{"formula": "CaO2", "sg": "C2/c", "case": "-1.5% (001) biaxial strain", "xc": "r2SCAN meta-GGA", "maximum first-shell Ca–neighbour separation r_max [Å]": 2.420, "out-of-plane strain ε⊥ for the (001) orientation [%]": 1.109}
{"formula": "LaCa4B3O10", "sg": "Cm", "case": "under 2.5 GPa", "xc": "r2SCAN meta-GGA", "maximum first-shell Ca–neighbour separation r_max [Å]": 2.733, "volumetric strain [%]": -2.284}
{"formula": "CuCa2O3", "sg": "Immm", "case": "+1% (100) biaxial strain", "xc": "r2SCAN meta-GGA", "maximum first-shell Ca–neighbour separation r_max [Å]": 2.506, "out-of-plane strain ε⊥ for the (100) orientation [%]": -0.440}
{"formula": "CaKI2Br", "sg": "P1", "case": "+2% (001) biaxial strain", "xc": "r2SCAN meta-GGA", "maximum first-shell Ca–neighbour separation r_max [Å]": 3.224, "out-of-plane strain ε⊥ for the (001) orientation [%]": -2.179}